Simulation summary

a single In adatom on Si(111), with one Cl on each top Si atom
functional: r2SCAN+rVV10
remark: may depend on the cell and k-mesh
shortest adatom–Cl bond length at the saddle point of the hop with the lowest activation energy: 2.76 Å
height above the topmost atom of the clean surface at the saddle point of the lowest-barrier hop: 1.69 Å
magnitude of the adatom's Hirshfeld spin moment at the transition state of the lowest-barrier hop: 0.00 μB